Simulation summary

Compound	Case	Method	Remark	Result
Si substituting for Co at the symmetric Σ3 [1-10] tilt grain boundary with (112) boundary plane in fluorite CoSi₂	one antisite atom per 1.04 nm²	RPBE	not checked against measurements	E_seg at the most stable segregation site, relative to a substitutional site in bulk CoSi₂ (negative if bound) -0.46 eV
substitutional As on the Si site at the Si-terminated CoSi₂(111)/N-terminated WC-type TaN(0001) coincidence interface	substituting at the Si site of greatest compression, areal density one solute per 0.86 nm², 7:12 cell matching, rotation angle 10.9°, TaN in-plane strains of -2.2% and -2.2%	r²SCAN	not checked against measurements; an idealized interface, with no sites tried inside the TaN; a lower structure may exist; the clean interface may be only metastable; the solute relaxes over 1 Å off that site	segregation energy from substitutional solution in the CoSi₂ bulk (negative when the solute is bound) 0.73 eV
substitution of Si by B at the coincidence interface formed by the Si-terminated (111) surface of CoSi₂ and the (0001) surface of β-Si₃N₄	one solute per 0.49 nm² of interface, lattice-matched at 4:1 surface cells with a 0° twist, mismatch strain of -1.2% and -1.2% taken up by Si₃N₄	RPBE	not checked against measurements; an idealized interface, with no sites tried inside the Si3N4	E_seg at the most stable segregation site, relative to a substitutional site in bulk CoSi₂ (negative if bound) -0.87 eV